DFT results

At the PET-OMAD-S (machine-learned potential) level, Br₃Cl₃GaLuRb₂ (#1) shows a volume of 32.0 Å³/atom.